Compound & Space group & System & Method & Maximum host-atom displacement [Å] \\
\hline
Zr2CuAs4 & P-4m2 & neutral Kr interstitial, 28-atom cell & r2SCAN meta-GGA & 2.534 \\
MgZn$_2$Se$_2$Te & #4 & neutral H in an interstitial position, 24 atoms/cell & r2SCAN meta-GGA & 0.896 \\
Mg$_8$In & #139 & neutral B in an interstitial position, 27 atoms/cell & r2SCAN meta-GGA & 0.081 \\
Zn$_3$S$_2$Se & #186 & neutral Zn self-interstitial, 48 atoms/cell & r2SCAN meta-GGA & 0.312 \\
YSc2InN4 & Pmmm & neutral Ar interstitial, 32-atom cell & r2SCAN meta-GGA & 0.590 \\
RuRh$_2$ & #164 & neutral N in an interstitial position, 27 atoms/cell & r2SCAN meta-GGA & 0.132 \\
La$_2$Y$_3$LuO$_9$ & #156 & neutral Li in an interstitial position, 45 atoms/cell & r2SCAN meta-GGA & 0.213 \\
HfZrTaS$_6$ & #149 & neutral Zr self-interstitial, 27 atoms/cell & r2SCAN+D3(BJ) & 0.091 \\